Task: estimate the PBE+U result for K2O18VW5 in Cmmm, no. 65.
Answer: largest spin moment on one atom 0.960 μB